Calculated properties

1. gas-phase reaction Fe(dmap)3 + H2O → Fe(OH)(dmap)2 + Hdmap, dmap: 1-dimethylamino-2-propoxo: transition-state theory on ωB97M(2)//PBE0-D3(BJ) (remark: not checked against measurements; the saddle lies below the separated products; the reactants first form a complex; the barrier from the reactants' complex may be much higher) log10 of the reaction frequency per molecule (s⁻¹) in 100 Pa of co-reactant at 200 °C 1.1, log10 of the reaction frequency per molecule (s⁻¹) in 100 Pa of co-reactant at 300 °C 1.1, log10 of the reaction frequency per molecule (s⁻¹) in 100 Pa of co-reactant at 400 °C 1.2
2. gas-phase reaction SiMeCl3 + NH3 → SiMeCl2(NH2) + HCl: transition-state theory on r2SCAN-D4//PBE0-D3(BJ) (remark: not checked against measurements; the barrier from the reactants' complex may be much higher) log10 of the reaction frequency per molecule (s⁻¹) in 100 Pa of co-reactant at 200 °C -3.2, log10 of the reaction frequency per molecule (s⁻¹) in 100 Pa of co-reactant at 300 °C -2.2, log10 of the reaction frequency per molecule (s⁻¹) in 100 Pa of co-reactant at 400 °C -1.5
3. gas-phase reaction ZrCp2Me2 + NH3 → ZrCpMe2(NH2) + CpH: transition-state theory on ωB97M(2)//PBE0-D3(BJ) (remark: not checked against measurements; the barrier from the reactants' complex may be much higher) log10 of the reaction frequency per molecule (s⁻¹) in 100 Pa of co-reactant at 200 °C -15.3, log10 of the reaction frequency per molecule (s⁻¹) in 100 Pa of co-reactant at 300 °C -12.2, log10 of the reaction frequency per molecule (s⁻¹) in 100 Pa of co-reactant at 400 °C -9.9
4. gas-phase reaction WBr4 + H2 → WHBr3 + HBr: transition-state theory on ωB97M-V (remark: not checked against measurements; oxidative addition wasn't searched) log10 of the reaction frequency per molecule (s⁻¹) in 100 Pa of co-reactant at 200 °C -7.9, log10 of the reaction frequency per molecule (s⁻¹) in 100 Pa of co-reactant at 300 °C -5.6, log10 of the reaction frequency per molecule (s⁻¹) in 100 Pa of co-reactant at 400 °C -4.0
5. the gas-phase reaction Sn(hmds)2 + H2O → Sn(hmds)(OH) + SiMe3(NHSiMe3), hmds: bis(trimethylsilyl)amido: transition-state theory on r2SCAN-D4//PBE0-D3(BJ) (remark: not checked against measurements; the reactants first form a complex; the barrier from the reactants' complex may be much higher) log10 of the reaction frequency per molecule (s⁻¹) in 100 Pa of co-reactant at 200 °C 4.7, log10 of the reaction frequency per molecule (s⁻¹) in 100 Pa of co-reactant at 300 °C 4.2, log10 of the reaction frequency per molecule (s⁻¹) in 100 Pa of co-reactant at 400 °C 3.8
6. gas-phase reaction NbCl5 + H2O → NbCl4(OH) + HCl: transition-state theory on PBE0-D3(BJ) (remark: not checked against measurements; the barrier from the reactants' complex may be much higher) log10 of the reaction frequency per molecule (s⁻¹) in 100 Pa of co-reactant at 200 °C 1.3, log10 of the reaction frequency per molecule (s⁻¹) in 100 Pa of co-reactant at 300 °C 1.6, log10 of the reaction frequency per molecule (s⁻¹) in 100 Pa of co-reactant at 400 °C 1.9
7. gas-phase reaction CoCp2 + H2O → CoCp(OH) + CpH: transition-state theory on r2SCAN-D4//PBE0-D3(BJ) (remark: not checked against measurements; the saddle lies below the separated products; a ground state's spin is unsure; the products need a change of spin; the barrier from the reactants' complex may be much higher) log10 of the reaction frequency per molecule (s⁻¹) in 100 Pa of co-reactant at 200 °C -8.0, log10 of the reaction frequency per molecule (s⁻¹) in 100 Pa of co-reactant at 300 °C -6.1, log10 of the reaction frequency per molecule (s⁻¹) in 100 Pa of co-reactant at 400 °C -4.7
8. the gas-phase reaction In(NMe2)3 + H2O → In(NMe2)2(OH) + HNMe2: transition-state theory on PBE0-D3(BJ) (remark: not checked against measurements; the saddle lies below the separated products; the reactants first form a complex; the barrier from the reactants' complex may be much higher; at the collision or kT/h limit) log10 of the reaction frequency per molecule (s⁻¹) in 100 Pa of co-reactant at 200 °C 7.0
9. gas-phase reaction TaI5 + H2 → TaHI4 + HI: transition-state theory on PBE0-D3(BJ) (remark: not checked against measurements; the saddle lies below the separated products) log10 of the reaction frequency per molecule (s⁻¹) in 100 Pa of co-reactant at 200 °C -5.1, log10 of the reaction frequency per molecule (s⁻¹) in 100 Pa of co-reactant at 300 °C -3.6, log10 of the reaction frequency per molecule (s⁻¹) in 100 Pa of co-reactant at 400 °C -2.5
10. gas-phase reaction MoO2F2 + H2 → MoO2HF + HF: transition-state theory on CCSD(T)//PBE0-D3(BJ) (remark: not checked against measurements) log10 of the reaction frequency per molecule (s⁻¹) in 100 Pa of co-reactant at 200 °C -13.5, log10 of the reaction frequency per molecule (s⁻¹) in 100 Pa of co-reactant at 300 °C -10.4, log10 of the reaction frequency per molecule (s⁻¹) in 100 Pa of co-reactant at 400 °C -8.3
11. gas-phase reaction Nb(OMe)5 + NH3 → Nb(NH2)(OMe)4 + MeOH: transition-state theory on CCSD(T)//PBE0-D3(BJ) (remark: not checked against measurements; the saddle lies below the separated products; the barrier from the reactants' complex may be much higher) log10 of the reaction frequency per molecule (s⁻¹) in 100 Pa of co-reactant at 200 °C 0.2, log10 of the reaction frequency per molecule (s⁻¹) in 100 Pa of co-reactant at 300 °C 0.5, log10 of the reaction frequency per molecule (s⁻¹) in 100 Pa of co-reactant at 400 °C 0.7
12. gas-phase reaction B(OiPr)3 + H2S → B(OiPr)2(SH) + iPrOH: transition-state theory on CCSD(T)//PBE0-D3(BJ) (remark: not checked against measurements; the barrier from the reactants' complex may be much higher) log10 of the reaction frequency per molecule (s⁻¹) in 100 Pa of co-reactant at 200 °C -11.2, log10 of the reaction frequency per molecule (s⁻¹) in 100 Pa of co-reactant at 300 °C -8.8, log10 of the reaction frequency per molecule (s⁻¹) in 100 Pa of co-reactant at 400 °C -7.2